HSE06//r2SCAN+rVV10 gives an α-cristobalite SiO2(101) surface carrying 4.9 fluorine atoms per nm² that has then adsorbed 0.6 HF per nm² (1.63 nm² supercell) (remark: a rebuilt layer, which a real surface needn't reach) a valence band maximum of the slab's upper half relative to vacuum of -9.98 eV and a LUMO level of the upper half of the slab relative to vacuum of -1.84 eV. HSE06//r2SCAN+rVV10 predicts that initially bare InP(110), after adsorbing 2.7 Cl per nm² (1.47 nm² cell) (remark: a rebuilt layer, which a real surface needn't reach; r2SCAN+rVV10 missed its lab check on level shifts) has a valence band maximum of the slab's upper half relative to vacuum of -6.42 eV and a LUMO level of the upper half of the slab relative to vacuum of -4.50 eV. HSE06//r2SCAN+rVV10 gives rearranged, initially bare β-Ga2O3(010) with 0.7 O/nm² each replaced by 2 F (1.37 nm² supercell) (remark: a rebuilt layer, which a real surface needn't reach) a valence band maximum of the slab's upper half relative to vacuum of -7.81 eV and a LUMO level of the upper half of the slab relative to vacuum of -4.64 eV. r2SCAN+rVV10 gives Si(100)(2×1)-Cl (one Cl atop each dimer atom) with 5.1 F per nm² substituted for Cl (1.18 nm² supercell) (remark: this method missed its lab check on level shifts) a valence band maximum of the slab's upper half relative to vacuum of -6.55 eV and a LUMO level of the upper half of the slab relative to vacuum of -5.30 eV. r2SCAN+rVV10 predicts that HBr/AlN(10-10) (3.2 molecules nm⁻² adsorbed on the clean surface) (0.93 nm² supercell) has a valence band maximum of the slab's upper half relative to vacuum of -6.72 eV and a LUMO level of the upper half of the slab relative to vacuum of -3.13 eV. r2SCAN+rVV10 gives Si0.5Ge0.5(100)-(2×1) with one H on each dimer atom, after exchanging 1.6 H per nm² for F (1.23 nm² supercell) (remark: one random arrangement of the alloy; this method missed its lab check on level shifts) a valence band maximum of the slab's upper half relative to vacuum of -5.37 eV and a LUMO level of the upper half of the slab relative to vacuum of -3.97 eV. HSE06//r2SCAN+rVV10 predicts that fluorinated wurtzite-type ZnO(10-10) (restructured, F-bearing) after a surface HF uptake of 0.7 molecules/nm² (1.34 nm² supercell) (remark: a rebuilt layer, which a real surface needn't reach) has a valence band maximum of the slab's upper half relative to vacuum of -8.22 eV and a LUMO level of the upper half of the slab relative to vacuum of -5.00 eV. r2SCAN+rVV10 predicts that initially bare bixbyite In2O3(111), after replacing 6.8 O per nm² by S (1.78 nm² supercell) has a valence band maximum of the slab's upper half relative to vacuum of -6.61 eV and a LUMO level of the upper half of the slab relative to vacuum of -4.55 eV. r2SCAN+rVV10 predicts that a rearranged form of bare monoclinic HfO2(001), after adsorbing 8.5 HBr per nm² (1.05 nm² cell) (remark: a rebuilt layer, which a real surface needn't reach) has a valence band maximum of the slab's upper half relative to vacuum of -7.56 eV and a LUMO level of the upper half of the slab relative to vacuum of -3.93 eV. r2SCAN+rVV10 gives OH-terminated a-Ta2O5 with 4.7 HF/nm² adsorbed (rearranged structure) (1.27 nm² supercell) (remark: a rebuilt layer, which a real surface needn't reach; one patch of a glass that a learned potential made) a valence band maximum of the slab's upper half relative to vacuum of -7.86 eV and a LUMO level of the upper half of the slab relative to vacuum of -4.03 eV. HSE06//r2SCAN+rVV10 predicts that initially unpassivated, dimerized germanium (100) in the buckled p(2×2) structure, after adsorbing 12.5 nitrogen atoms per nm² (1.28 nm² supercell) (remark: a rebuilt layer, which a real surface needn't reach; r2SCAN+rVV10 missed its lab check on level shifts) has a valence band maximum of the slab's upper half relative to vacuum of -5.42 eV and a LUMO level of the upper half of the slab relative to vacuum of -3.71 eV. HSE06//r2SCAN+rVV10 gives HCl-treated bixbyite Y2O3(111) (bare before treatment, 1.5 HCl/nm² adsorbed) (1.94 nm² supercell) a valence band maximum of the slab's upper half relative to vacuum of -6.87 eV and a LUMO level of the upper half of the slab relative to vacuum of -1.53 eV.